Relaxed structures from a DFT study of Cl substituting for Si at the coincidence interface of C54 TiSi2(001) with N-terminated TiN(111)

They can include metastable forms and reference structures, such as a clean host or a free molecule. Learned potentials proposed many of the starting structures, and made any amorphous part.

A slab (ClN76Si79Ti97), relaxed in r2SCAN with the first 59 atoms held:
253
Lattice="11.873 4.1324 0 2.3153 12.3972 0 0 0 33.91" pbc="T T F"
Ti 6.746 12.921 12.448
Ti 1.578 0.713 12.522
Ti 6.043 2.951 12.542
Ti 7.681 5.336 12.515
Ti 4.798 5.538 12.549
Ti 12.162 7.48 12.549
Ti 9.275 7.725 12.517
Ti 6.421 7.929 12.505
Ti 3.5 8.15 12.505
Ti 7.993 10.312 12.549
Ti 5.175 10.5 12.481
Ti 3.167 3.127 12.57
Ti 10.599 5.1 12.567
Ti 1.856 5.755 12.616
Ti 10.864 10.109 12.579
Ti 2.295 10.737 12.608
Ti 12.488 12.507 12.615
Ti 9.603 12.75 12.583
Ti 11.27 15.127 12.567
N 4.554 2.164 13.589
N 1.678 2.338 13.645
N 10.671 6.753 13.614
N 7.794 7.007 13.595
N 2.052 7.411 13.627
N 6.182 4.607 13.705
N 6.521 9.55 13.667
N 10.901 11.841 13.749
N 5.36 12.186 13.702
N 9.073 4.479 13.825
N 9.327 9.389 13.814
N 3.772 9.729 13.78
N 8.017 12.063 13.768
N 2.46 12.357 13.805
N 9.78 14.42 13.758
N 12.162 9.112 13.855
N 12.675 14.261 13.866
N 3.288 4.793 14.218
N 4.884 7.175 14.187
Si 6.691 12.444 15.05
Si 4.202 8.616 15.145
Ti 4.228 11.303 15.128
Ti 9.151 11.1 15.164
Ti 4.386 2.995 15.349
Si 9.044 5.598 15.298
Si 4.327 5.831 15.348
Ti 6.818 7.095 15.321
Ti 11.35 15.359 15.311
Si 1.913 1.937 15.376
Si 6.701 4.378 15.406
Ti 11.506 7.205 15.37
Si 9.211 8.439 15.38
Si 6.61 9.917 15.395
Si 11.436 12.152 15.444
Si 13.279 13.705 15.445
Si 9.079 14.273 15.39
Si 11.72 4.642 15.452
Ti 1.909 7.104 15.523
Si 11.635 9.757 15.483
Si 2.072 4.324 15.581
N 0.057 0.026 6.52
N 4.558 2.206 6.512
N 1.672 2.425 6.52
N 9.057 4.37 6.523
N 6.173 4.591 6.523
N 3.288 4.813 6.53
N 10.67 6.77 6.522
N 7.788 6.981 6.512
N 4.901 7.196 6.518
N 2.019 7.417 6.543
N 12.283 9.168 6.538
N 9.409 9.379 6.518
N 6.522 9.592 6.503
N 3.632 9.807 6.517
N 11.026 11.769 6.539
N 8.145 11.99 6.509
N 5.254 12.208 6.5
N 12.634 14.158 6.536
N 9.763 14.379 6.526
Ti 3.053 1.476 7.331
Ti 12.047 5.822 7.35
Ti 9.166 6.039 7.343
Ti 6.284 6.261 7.342
Ti 7.902 8.651 7.332
Ti 5.017 8.867 7.333
Ti 9.516 11.044 7.348
Ti 6.636 11.263 7.318
Ti 3.754 11.476 7.332
Ti 8.251 13.658 7.337
Ti 7.55 3.651 7.351
Ti 4.666 3.869 7.351
Ti 1.787 4.086 7.361
Ti 3.4 6.478 7.363
Ti 10.783 8.431 7.354
Ti 2.137 9.083 7.37
Ti 12.395 10.826 7.383
Ti 11.133 13.433 7.368
Ti 12.748 15.825 7.355
N 1.56 0.751 8.874
N 6.064 2.924 8.876
N 3.172 3.153 8.881
N 10.56 5.099 8.886
N 7.686 5.311 8.88
N 4.786 5.532 8.894
N 1.904 5.752 8.906
N 12.167 7.501 8.886
N 9.288 7.712 8.881
N 6.401 7.917 8.867
N 3.519 8.138 8.886
N 10.9 10.107 8.91
N 8.028 10.32 8.868
N 5.136 10.54 8.858
N 2.256 10.748 8.89
N 12.513 12.495 8.912
N 9.646 12.714 8.892
N 6.759 12.938 8.865
N 11.266 15.103 8.901
Ti 4.56 2.233 10.02
Ti 1.671 2.425 10.043
Ti 9.067 4.371 10.035
Ti 10.676 6.762 10.038
Ti 7.778 6.968 10.023
Ti 4.897 7.191 10.023
Ti 9.405 9.376 10.03
Ti 6.517 9.589 10.017
Ti 3.638 9.8 10.036
Ti 8.146 11.988 10.008
Ti 5.249 12.2 9.986
Ti 9.763 14.391 10.036
Ti 6.174 4.595 10.07
Ti 3.294 4.816 10.069
Ti 2.022 7.401 10.095
Ti 12.289 9.165 10.065
Ti 11.026 11.773 10.091
Ti 2.378 12.409 10.06
Ti 12.651 14.152 10.068
N 6.644 11.252 11.228
N 3.058 1.486 11.259
N 7.57 3.651 11.299
N 4.665 3.881 11.309
N 1.793 4.09 11.321
N 12.067 5.813 11.29
N 9.186 6.041 11.294
N 6.273 6.252 11.291
N 3.397 6.466 11.327
N 10.784 8.451 11.298
N 7.893 8.651 11.267
N 5.026 8.847 11.256
N 2.135 9.08 11.327
N 9.499 11.059 11.323
N 3.772 11.46 11.295
N 11.129 13.45 11.332
N 8.259 13.67 11.264
N 12.772 15.82 11.328
N 12.389 10.828 11.353
Ti 3.097 9.149 17.379
Ti 7.902 9.159 17.433
Si 3.065 11.851 17.447
Si 7.868 11.9 17.411
Ti 5.547 13.339 17.385
Ti 10.289 5.04 17.464
Ti 5.531 5.077 17.508
Si 3.234 6.422 17.536
Si 5.505 7.812 17.496
Si 10.291 10.533 17.529
Si 5.514 10.651 17.456
Ti 10.247 13.293 17.454
Si 12.65 14.77 17.52
Si 5.585 2.335 17.586
Si 0.866 2.365 17.595
Si 3.191 3.65 17.577
Si 7.856 3.642 17.561
Si 7.989 6.457 17.561
Si 10.259 7.749 17.567
Ti 12.716 9.178 17.663
Si 12.585 11.849 17.696
Ti 0.782 0.877 19.596
Ti 3.179 5.043 19.646
Si 3.156 7.781 19.615
Si 7.879 7.788 19.642
Ti 5.536 9.211 19.615
Si 3.191 10.552 19.593
Si 7.965 10.568 19.574
Si 5.472 11.933 19.557
Ti 7.869 13.283 19.645
Si 3.199 2.297 19.698
Si 5.472 3.637 19.703
Si 10.204 3.67 19.659
Ti 7.89 5.055 19.711
Si 10.329 6.436 19.652
Si 5.542 6.509 19.674
Ti 10.318 9.165 19.668
Si 10.243 11.891 19.662
Ti 12.619 13.347 19.671
Si 10.262 14.707 19.68
Si 0.804 3.587 19.753
Si 12.721 10.59 19.788
Si 2.131 8.653 21.648
Si 11.431 5.567 21.713
Ti 6.743 11.219 21.677
Si 4.308 12.645 21.663
Si 9.105 4.389 21.843
Si 4.392 4.561 21.841
Si 1.993 5.46 21.802
Si 6.635 5.813 21.825
Ti 9.096 7.096 21.808
Si 11.519 8.541 21.782
Si 6.787 8.573 21.784
Si 9.097 9.83 21.785
Si 4.353 9.915 21.79
Si 9.062 12.621 21.832
Si 6.528 13.78 21.763
Si 11.406 13.999 21.84
Ti 13.83 15.362 21.758
Ti 6.706 3.005 21.871
Ti 4.294 7.17 21.932
Ti 11.478 11.237 21.926
Ti 1.954 2.918 22.043
Si 4.448 2.847 23.521
Si 1.802 7.162 23.455
Si 11.062 6.859 23.673
Ti 4.603 11.546 23.791
Si 6.731 4.665 23.903
Si 9.075 8.563 23.929
Si 2.015 9.86 23.888
Si 6.968 9.969 23.894
Si 9.134 13.785 23.925
Si 11.505 4.154 23.955
Si 8.913 5.692 23.999
Ti 6.744 7.277 23.997
Si 4.768 8.955 24.004
Si 11.723 9.709 24.01
Ti 9.439 11.156 23.977
Ti 11.345 15.408 24.003
Ti 3.04 4.941 24.111
Si 11.56 12.835 24.113
Si 1.029 3.585 24.843
Ti 3.177 7.599 25.463
Si 5.093 5.603 25.553
Ti 5.933 3.073 25.656
Si 3.623 10.044 25.764
Ti 10.627 8.382 25.938
Si 3.261 12.369 25.948
Ti 10.363 5.019 26.049
Si 8.066 8.088 26.123
Ti 7.579 5.547 26.158
Si 8.473 10.437 26.226
Ti 10.103 13.232 26.179
Ti 12.969 14.521 26.175
Si 10.779 10.733 26.471
Si 12.615 12.109 26.466
Si 8.511 3.284 26.598
Cl 8.037 13.885 27.404
Si 9.388 6.827 27.516

A slab (ClN76Si79Ti97), relaxed in r2SCAN with the first 59 atoms held:
253
Lattice="11.873 4.1324 0 2.3153 12.3972 0 0 0 33.91" pbc="T T F"
Ti 6.746 12.921 12.448
Ti 1.578 0.713 12.522
Ti 6.043 2.951 12.542
Ti 7.681 5.336 12.515
Ti 4.798 5.538 12.549
Ti 12.162 7.48 12.549
Ti 9.275 7.725 12.517
Ti 6.421 7.929 12.505
Ti 3.5 8.15 12.505
Ti 7.993 10.312 12.549
Ti 5.175 10.5 12.481
Ti 3.167 3.127 12.57
Ti 10.599 5.1 12.567
Ti 1.856 5.755 12.616
Ti 10.864 10.109 12.579
Ti 2.295 10.737 12.608
Ti 12.488 12.507 12.615
Ti 9.603 12.75 12.583
Ti 11.27 15.127 12.567
N 4.554 2.164 13.589
N 1.678 2.338 13.645
N 10.671 6.753 13.614
N 7.794 7.007 13.595
N 2.052 7.411 13.627
N 6.182 4.607 13.705
N 6.521 9.55 13.667
N 10.901 11.841 13.749
N 5.36 12.186 13.702
N 9.073 4.479 13.825
N 9.327 9.389 13.814
N 3.772 9.729 13.78
N 8.017 12.063 13.768
N 2.46 12.357 13.805
N 9.78 14.42 13.758
N 12.162 9.112 13.855
N 12.675 14.261 13.866
N 3.288 4.793 14.218
N 4.884 7.175 14.187
Si 6.691 12.444 15.05
Si 4.202 8.616 15.145
Ti 4.228 11.303 15.128
Ti 9.151 11.1 15.164
Ti 4.386 2.995 15.349
Si 9.044 5.598 15.298
Si 4.327 5.831 15.348
Ti 6.818 7.095 15.321
Ti 11.35 15.359 15.311
Si 1.913 1.937 15.376
Si 6.701 4.378 15.406
Ti 11.506 7.205 15.37
Si 9.211 8.439 15.38
Si 6.61 9.917 15.395
Si 11.436 12.152 15.444
Si 13.279 13.705 15.445
Si 9.079 14.273 15.39
Si 11.72 4.642 15.452
Ti 1.909 7.104 15.523
Si 11.635 9.757 15.483
Si 2.072 4.324 15.581
N 0.057 0.026 6.52
N 4.558 2.206 6.512
N 1.672 2.425 6.52
N 9.057 4.37 6.523
N 6.173 4.59 6.523
N 3.288 4.813 6.53
N 10.67 6.77 6.522
N 7.788 6.981 6.512
N 4.9 7.196 6.518
N 2.019 7.417 6.542
N 12.283 9.168 6.538
N 9.409 9.379 6.518
N 6.522 9.592 6.503
N 3.632 9.807 6.517
N 11.026 11.769 6.539
N 8.145 11.99 6.509
N 5.254 12.208 6.5
N 12.634 14.158 6.536
N 9.763 14.379 6.526
Ti 3.053 1.476 7.331
Ti 12.047 5.822 7.35
Ti 9.166 6.039 7.343
Ti 6.284 6.261 7.341
Ti 7.902 8.651 7.332
Ti 5.017 8.867 7.333
Ti 9.516 11.044 7.347
Ti 6.636 11.263 7.318
Ti 3.754 11.476 7.332
Ti 8.251 13.658 7.337
Ti 7.55 3.651 7.351
Ti 4.666 3.869 7.351
Ti 1.787 4.086 7.361
Ti 3.4 6.478 7.363
Ti 10.783 8.431 7.354
Ti 2.137 9.083 7.37
Ti 12.395 10.826 7.383
Ti 11.133 13.433 7.368
Ti 12.748 15.825 7.355
N 1.56 0.751 8.874
N 6.064 2.924 8.875
N 3.172 3.152 8.881
N 10.56 5.099 8.886
N 7.687 5.311 8.879
N 4.786 5.532 8.894
N 1.904 5.752 8.906
N 12.167 7.501 8.886
N 9.288 7.711 8.881
N 6.401 7.917 8.867
N 3.519 8.138 8.886
N 10.9 10.106 8.91
N 8.029 10.32 8.867
N 5.136 10.539 8.857
N 2.256 10.748 8.89
N 12.513 12.495 8.912
N 9.646 12.714 8.892
N 6.759 12.938 8.865
N 11.265 15.103 8.901
Ti 4.561 2.233 10.019
Ti 1.671 2.424 10.043
Ti 9.066 4.371 10.035
Ti 10.677 6.762 10.038
Ti 7.778 6.968 10.023
Ti 4.897 7.191 10.023
Ti 9.405 9.376 10.03
Ti 6.517 9.588 10.017
Ti 3.638 9.8 10.036
Ti 8.145 11.987 10.008
Ti 5.249 12.2 9.985
Ti 9.763 14.39 10.037
Ti 6.174 4.596 10.07
Ti 3.294 4.815 10.069
Ti 2.022 7.401 10.095
Ti 12.289 9.164 10.065
Ti 11.026 11.773 10.091
Ti 2.378 12.409 10.059
Ti 12.65 14.152 10.068
N 6.644 11.252 11.228
N 3.059 1.485 11.259
N 7.57 3.651 11.299
N 4.665 3.881 11.309
N 1.793 4.089 11.321
N 12.067 5.813 11.29
N 9.186 6.041 11.294
N 6.273 6.253 11.291
N 3.397 6.466 11.327
N 10.784 8.451 11.299
N 7.893 8.651 11.267
N 5.026 8.847 11.256
N 2.134 9.08 11.327
N 9.498 11.059 11.323
N 3.772 11.46 11.295
N 11.129 13.45 11.332
N 8.259 13.67 11.264
N 12.772 15.82 11.328
N 12.389 10.828 11.353
Ti 3.102 9.144 17.39
Ti 7.897 9.153 17.445
Si 7.863 11.881 17.397
Ti 5.546 13.327 17.392
Ti 10.241 13.296 17.44
Ti 10.287 5.036 17.473
Ti 5.533 5.089 17.503
Si 3.243 6.438 17.542
Si 5.503 7.819 17.514
Si 10.284 10.515 17.504
Si 5.519 10.638 17.48
Si 3.065 11.841 17.46
Si 12.649 14.763 17.525
Si 0.851 2.345 17.601
Si 5.579 2.358 17.561
Si 3.199 3.668 17.564
Si 7.86 3.653 17.555
Si 7.987 6.458 17.574
Si 10.257 7.737 17.567
Ti 12.715 9.172 17.648
Si 12.583 11.857 17.687
Ti 0.81 0.851 19.619
Si 3.176 2.311 19.642
Ti 3.178 5.053 19.648
Ti 10.317 9.168 19.648
Si 3.211 10.541 19.627
Si 7.943 10.574 19.596
Si 5.474 11.908 19.606
Si 10.268 11.881 19.597
Ti 7.864 13.288 19.574
Si 0.806 3.588 19.729
Si 5.46 3.654 19.681
Si 10.203 3.656 19.665
Ti 7.881 5.05 19.716
Si 10.31 6.436 19.661
Si 5.527 6.518 19.688
Si 3.144 7.781 19.668
Si 7.874 7.78 19.675
Ti 5.537 9.203 19.662
Si 12.764 10.593 19.75
Ti 12.628 13.344 19.681
Si 10.257 14.703 19.662
Si 6.525 13.82 21.622
Si 11.442 5.513 21.678
Si 11.575 8.622 21.739
Si 2.11 8.674 21.733
Si 9.081 9.795 21.745
Si 9.072 12.575 21.657
Ti 6.682 3.012 21.835
Si 4.401 4.592 21.834
Si 2.006 5.49 21.831
Si 6.635 5.837 21.831
Si 6.783 8.546 21.85
Ti 6.769 11.228 21.795
Ti 11.492 11.253 21.824
Si 4.322 12.608 21.764
Ti 13.793 15.352 21.779
Si 9.083 4.382 21.856
Ti 9.141 7.11 21.878
Si 4.34 9.902 21.859
Si 11.415 14.011 21.855
Ti 1.967 2.932 21.968
Ti 4.288 7.174 22.023
Si 4.349 2.821 23.438
Si 11.275 6.965 23.434
Si 1.82 7.191 23.555
Si 9.148 13.733 23.704
Si 6.894 4.62 23.827
Ti 9.284 11.183 23.784
Si 11.591 4.291 23.929
Si 11.577 9.94 23.954
Ti 4.674 11.518 23.958
Si 11.405 12.712 23.974
Si 13.605 14.217 23.972
Ti 11.29 15.419 24.037
Si 9.114 5.684 24.052
Ti 6.865 7.214 24.076
Si 9.029 8.67 24.074
Si 4.804 8.895 24.056
Si 6.946 9.952 24.114
Ti 3.03 4.874 24.195
Si 0.768 3.816 25.073
Si 7.249 12.687 25.105
Ti 5.952 2.92 25.419
Si 5.251 5.402 25.512
Ti 3.547 7.252 25.457
Si 3.317 9.834 25.74
Si 1.307 6.196 25.871
Ti 9.765 12.871 25.95
Si 3.277 12.268 25.964
Ti 7.684 5.158 26.113
Si 8.967 7.34 26.147
Si 8.159 10.666 26.107
Ti 12.652 13.205 26.086
Ti 10.367 4.73 26.163
Ti 10.584 9.639 26.189
Si 10.794 15.216 26.615
Si 11.219 7.185 26.878
Cl 11.103 11.804 27.689

A slab (N76Si80Ti97), relaxed in r2SCAN with the first 59 atoms held:
253
Lattice="11.873 4.1324 0 2.3153 12.3972 0 0 0 33.91" pbc="T T F"
Ti 6.746 12.921 12.448
Ti 1.578 0.713 12.522
Ti 6.043 2.951 12.542
Ti 7.681 5.336 12.515
Ti 4.798 5.538 12.549
Ti 12.162 7.48 12.549
Ti 9.275 7.725 12.517
Ti 6.421 7.929 12.505
Ti 3.5 8.15 12.505
Ti 7.993 10.312 12.549
Ti 5.175 10.5 12.481
Ti 3.167 3.127 12.57
Ti 10.599 5.1 12.567
Ti 1.856 5.755 12.616
Ti 10.864 10.109 12.579
Ti 2.295 10.737 12.608
Ti 12.488 12.507 12.615
Ti 9.603 12.75 12.583
Ti 11.27 15.127 12.567
N 4.554 2.164 13.589
N 1.678 2.338 13.645
N 10.671 6.753 13.614
N 7.794 7.007 13.595
N 2.052 7.411 13.627
N 6.182 4.607 13.705
N 6.521 9.55 13.667
N 10.901 11.841 13.749
N 5.36 12.186 13.702
N 9.073 4.479 13.825
N 9.327 9.389 13.814
N 3.772 9.729 13.78
N 8.017 12.063 13.768
N 2.46 12.357 13.805
N 9.78 14.42 13.758
N 12.162 9.112 13.855
N 12.675 14.261 13.866
N 3.288 4.793 14.218
N 4.884 7.175 14.187
Si 6.691 12.444 15.05
Si 4.202 8.616 15.145
Ti 4.228 11.303 15.128
Ti 9.151 11.1 15.164
Ti 4.386 2.995 15.349
Si 9.044 5.598 15.298
Si 4.327 5.831 15.348
Ti 6.818 7.095 15.321
Ti 11.35 15.359 15.311
Si 1.913 1.937 15.376
Si 6.701 4.378 15.406
Ti 11.506 7.205 15.37
Si 9.211 8.439 15.38
Si 6.61 9.917 15.395
Si 11.436 12.152 15.444
Si 13.279 13.705 15.445
Si 9.079 14.273 15.39
Si 11.72 4.642 15.452
Ti 1.909 7.104 15.523
Si 11.635 9.757 15.483
Si 2.072 4.324 15.581
N 0.057 0.026 6.52
N 4.558 2.206 6.512
N 1.672 2.425 6.52
N 9.057 4.37 6.523
N 6.173 4.59 6.523
N 3.288 4.813 6.53
N 10.67 6.77 6.522
N 7.788 6.981 6.512
N 4.9 7.196 6.518
N 2.019 7.417 6.543
N 12.283 9.168 6.538
N 9.408 9.379 6.518
N 6.522 9.592 6.503
N 3.632 9.807 6.517
N 11.026 11.769 6.539
N 8.145 11.99 6.509
N 5.254 12.208 6.5
N 12.634 14.158 6.536
N 9.763 14.379 6.526
Ti 3.053 1.476 7.331
Ti 12.047 5.822 7.35
Ti 9.166 6.039 7.343
Ti 6.284 6.261 7.342
Ti 7.902 8.651 7.332
Ti 5.017 8.867 7.333
Ti 9.516 11.044 7.348
Ti 6.636 11.263 7.318
Ti 3.754 11.476 7.332
Ti 8.251 13.658 7.337
Ti 7.55 3.651 7.351
Ti 4.666 3.869 7.351
Ti 1.787 4.086 7.361
Ti 3.4 6.478 7.363
Ti 10.783 8.431 7.354
Ti 2.137 9.083 7.37
Ti 12.395 10.826 7.383
Ti 11.133 13.433 7.368
Ti 12.748 15.825 7.355
N 1.56 0.751 8.874
N 6.064 2.924 8.876
N 3.172 3.152 8.881
N 10.56 5.099 8.887
N 7.686 5.311 8.879
N 4.786 5.532 8.894
N 1.904 5.752 8.906
N 12.167 7.501 8.886
N 9.288 7.711 8.881
N 6.401 7.917 8.867
N 3.519 8.138 8.886
N 10.9 10.106 8.91
N 8.028 10.32 8.867
N 5.136 10.539 8.858
N 2.256 10.748 8.89
N 12.513 12.495 8.912
N 9.646 12.714 8.892
N 6.759 12.938 8.865
N 11.265 15.103 8.901
Ti 4.561 2.233 10.019
Ti 1.671 2.424 10.043
Ti 9.066 4.371 10.035
Ti 10.677 6.762 10.038
Ti 7.778 6.968 10.024
Ti 4.897 7.191 10.023
Ti 9.405 9.376 10.03
Ti 6.517 9.588 10.017
Ti 3.638 9.8 10.036
Ti 8.146 11.987 10.008
Ti 5.249 12.2 9.986
Ti 9.763 14.39 10.037
Ti 6.174 4.596 10.07
Ti 3.294 4.816 10.069
Ti 2.022 7.401 10.095
Ti 12.289 9.164 10.065
Ti 11.026 11.773 10.091
Ti 2.378 12.409 10.06
Ti 12.65 14.152 10.068
N 6.644 11.252 11.229
N 3.059 1.485 11.259
N 7.57 3.651 11.299
N 4.665 3.881 11.309
N 1.793 4.089 11.321
N 12.067 5.813 11.29
N 9.186 6.041 11.294
N 6.273 6.252 11.291
N 3.397 6.466 11.327
N 10.784 8.451 11.299
N 7.893 8.651 11.267
N 5.026 8.847 11.256
N 2.135 9.081 11.327
N 9.498 11.059 11.323
N 3.772 11.46 11.295
N 11.129 13.45 11.332
N 8.259 13.67 11.264
N 12.772 15.82 11.328
N 12.389 10.828 11.353
Ti 3.103 9.145 17.388
Ti 7.898 9.155 17.446
Si 7.864 11.884 17.404
Ti 5.547 13.327 17.393
Ti 10.24 13.295 17.442
Ti 10.286 5.036 17.469
Ti 5.533 5.087 17.502
Si 3.243 6.437 17.54
Si 5.504 7.819 17.511
Si 10.284 10.517 17.507
Si 5.521 10.641 17.48
Si 3.066 11.841 17.455
Si 12.647 14.762 17.525
Si 0.851 2.347 17.599
Si 5.58 2.356 17.57
Si 7.858 3.649 17.556
Si 3.199 3.667 17.566
Si 7.987 6.458 17.572
Si 10.257 7.74 17.565
Ti 12.715 9.174 17.648
Si 12.584 11.859 17.687
Ti 0.807 0.849 19.609
Si 3.175 2.307 19.642
Ti 3.175 5.055 19.647
Ti 10.318 9.162 19.648
Si 3.212 10.543 19.616
Si 7.944 10.573 19.602
Si 5.48 11.913 19.608
Si 10.274 11.88 19.602
Ti 7.867 13.288 19.594
Si 0.803 3.588 19.728
Si 5.459 3.658 19.686
Si 10.198 3.656 19.658
Ti 7.877 5.05 19.716
Si 10.303 6.437 19.655
Si 5.529 6.518 19.679
Si 3.142 7.781 19.66
Si 7.873 7.78 19.674
Ti 5.538 9.204 19.657
Ti 12.627 13.345 19.683
Si 10.252 14.702 19.669
Si 12.759 10.595 19.75
Si 6.522 13.845 21.643
Si 11.439 5.516 21.663
Si 11.573 8.608 21.744
Si 2.123 8.687 21.719
Si 9.084 9.792 21.741
Si 9.095 12.561 21.67
Ti 6.667 2.991 21.849
Si 9.08 4.372 21.849
Si 4.374 4.609 21.836
Si 1.998 5.502 21.832
Si 6.624 5.83 21.827
Si 6.791 8.558 21.846
Si 4.349 9.916 21.843
Ti 6.776 11.244 21.807
Ti 11.504 11.248 21.831
Si 4.322 12.621 21.753
Ti 13.8 15.361 21.76
Ti 9.13 7.1 21.876
Si 11.417 14.003 21.864
Ti 1.966 2.934 21.952
Ti 4.294 7.184 21.997
Si 4.312 2.887 23.445
Si 11.251 6.933 23.442
Si 1.833 7.232 23.546
Si 9.204 13.692 23.725
Si 6.868 4.595 23.819
Ti 9.387 11.139 23.787
Si 11.576 4.313 23.91
Ti 4.656 11.519 23.941
Si 9.079 5.67 24.045
Si 4.833 8.895 24.032
Si 11.699 9.85 23.981
Si 11.475 12.729 24.008
Si 13.659 14.258 23.96
Ti 11.298 15.421 24.039
Ti 6.848 7.202 24.07
Si 9.009 8.657 24.071
Si 6.96 9.987 24.11
Ti 2.888 4.92 24.243
Si 7.267 12.574 24.997
Si 0.722 3.755 25.086
Ti 5.945 2.872 25.395
Si 5.193 5.354 25.469
Ti 3.573 7.266 25.455
Si 3.389 9.834 25.698
Si 1.232 6.467 26.03
Si 3.23 12.246 25.965
Ti 9.842 12.805 25.993
Ti 10.317 4.703 26.141
Ti 7.623 5.132 26.109
Si 8.901 7.297 26.125
Si 8.239 10.656 26.097
Ti 10.553 9.574 26.192
Ti 12.725 13.415 26.161
Si 10.748 15.199 26.62
Si 11.138 7.116 26.881
Si 11.596 11.568 27.475
